{"compound": "low-density amorphous InGaZnO₄ (5.53 g/cm³)", "system": "O atom (neighbours Zn at 1.88 Å (which has 2 O), Zn at 1.89 Å (4 O), In at 2.14 Å (5 O); 3.3 Å from the defect) at an O vacancy (charge 0; the missing O was bonded to 2 In, 1 Ga and 1 Zn; nearest metals Zn at 1.5 Å, Ga at 1.6 Å, In at 2.3 Å, In at 2.6 Å and Zn at 3.8 Å)", "method": "LAK on r²SCAN geometries", "remark": "such values missed their lab check; a learned potential made the glass", "C_Q(¹⁷O) [MHz]": 4.71, "ηQ": 0.29}